Compound	Symmetry	System	Theory	Remark	Result
PdAu₃Cu₂In₃(101̄0) surface	P6̄2m	19.8 Å film	GGA-PBEsol	-	calculated E_g 0.00 eV
Zr₄GaSnC₂(112̄0) surface	P6̄m2	8.3 Å film	LDA	-	electronic density of states near the Fermi level (within about 0.2 eV) 0.597 states/eV per atom
LiCaAs	P4/nmm	-	GGA-PBEsol	without LO-TO splitting	maximum zone-center phonon frequency (no LO-TO splitting) 412 cm-1
KZnSb(112̄0) surface	P6̄m2	11.2 Å film	optB86b-vdW	-	conduction band minimum below the vacuum level 3.19 eV
RbKTl₂Cl₄	P2/m	-	HSE	-	length of lattice vector a 7.979 Å; b-axis lattice constant 4.605 Å; c lattice constant 7.984 Å
V₄Au₂CN	P3̄m1	-	HSE	-	electronic density of states near the Fermi level (within about 0.4 eV) 0.464 states/eV per atom
Li₇Mn₅O₁₂	P2/m	iron replacing manganese (Fe_{Mn}) (site 1 of 3), 1 in 10	GGA-PBEsol	doubtful: the run may have ended in a false, metastable or unconverged electronic or spin state	length of lattice vector a 4.884 Å; b-axis lattice constant 8.463 Å; c lattice constant 5.021 Å; mean distance between the dopant and its 6 nearest neighbours 2.059 Å; change in average atomic volume 1.057 %
Ba2Ca2MnCoN4	Cm	-	r²SCAN	-	average volume per atom 19.5 Å^3/atom
NaLi₃S₄	C222	-	r²SCAN	-	average volume per atom 22.8 Å^3/atom
MgPtPdAl(110) surface	F4̄3m	17.4 Å film	r²SCAN	-	specific surface energy 1.24 J/m²
Sn₄S₃Se₅	P3m1	-	HSE06+D3(BJ)	-	calculated max. energy gap near E_F 1.412 eV; calculated energy separation between the highest filled and lowest empty states 1.412 eV
MgZn₂SSe₂	I4̄m2	phosphorus replacing selenium (P_{Se}), 1 in 10	PBE0	-	calculated energy separation between the highest filled and lowest empty states 1.975 eV; net spin magnetic moment per cell 1 Bohr magnetons; largest single-site spin moment (m_max) 0.423 Bohr magnetons
TiSi2	P3212	Mg substituting for Ti, 1 in 9	r²SCAN	-	electronic density of states near the Fermi level (within about 0.4 eV) 0.383 states/eV per atom
Mg₂TiIn₃S₈	R3̄m	aluminum replacing magnesium (Al_{Mg}), 1 in 4	PBEsol+DMFT	-	highest long-lived on-site d-electron moment in the paramagnetic (PM) phase 1.375 Bohr magnetons; max. d-shell μ_inst 1.799 Bohr magnetons
NbSe₂	P6̄m2	silicon replacing selenium (Si_{Se}) (site 4 of 4), 1 in 24	GFN1-xTB (tight binding)	-	electronic density of states near the Fermi level (within about 0.4 eV) 1.139 states/eV per atom
Au₂Ag₇	P3̄1m	platinum replacing silver (Pt_{Ag}) (next to 10 Ag and 2 Au), 1 in 21	HSE	doubtful	electronic density of states near the Fermi level (within about 0.4 eV) 0.221 states/eV per atom